Simulation summary

Formula & Symmetry & Case & Theory & D(E) averaged from about 0.4 eV below to about 0.4 eV above E$_{F}$ [states/eV per atom] \\
\hline
Y$_{5}$ScPt$_{6}$ intermetallic & C2/m & neutral v$_{Pt}$ defect (next to 6 Pt, 1 Sc and 7 Y), supercell size: 24 atoms & hybrid DFT (HSE06) & 0.476 \\